DFT results

We ran GGA-PBEsol on FeSc2Si2 (P4/mbm) and found that its net spin moment is 0.21 μ_B/atom.
We ran PET-OMat-S (machine-learned potential) on Pt3Co2 (Cmmm, no. 65) and found that its formation energy is -0.06 eV/atom.
When tetragonal InTe (I4/mcm) (+2.4% uniaxial strain along [001], other dimensions held) is calculated with HISS, the photon energy at which the absorption coefficient reaches 10 μm⁻¹ is 2.003 eV, the 589 nm reflectivity is 38.04 %, the real part of the complex refractive index at 589 nm is 4.148, the k at 589 nm is 0.528, the real part of the complex refractive index at 193 nm is 1.191 and the k at 193 nm is 2.205.
We ran OFR2 on MoP2 (C2/m, no. 12) and found that its electronic density of states near the Fermi level (within about 0.2 eV) is 0.247 states/eV per atom.